Compound & Space group & Case & lab value & Functional & Calculated E_gap [eV] \\
\hline
VOS & Cmmm & - & - & DFT (PBE) & 0.00 \\
GeO8Si2Sn & Immm & uniaxial [100] strain of -1% & - & DFT (PBE) & 2.44 \\
In2GaAlO6 & R3 & -1% uniaxial strain along [0001] & - & HSE06@PBE & 3.84 \\
MoN4TaW2 & P3m1 & uniaxial [1-100] strain of -2.4% & - & DFT (PBE) & 0.00 \\
ordered Ge1.5Si1.5N4 & P-6 & uniaxial [1-100] strain of -1.5% & - & DFT (PBEsol) & 3.14 \\
ordered Si1.5Ge0.5C & Imm2 & uniaxial [100] strain of -0.8% & - & DFT (PBEsol) & 0.00 \\
Pt3Sn2Zn3 & Pmm2 & - & - & DFT-LDA & 0.00 \\
As2Pt & P-3m1 & - & As2Pt (Pa-3): band gap 0.55 eV & r²SCAN+rVV10 & 0.00 \\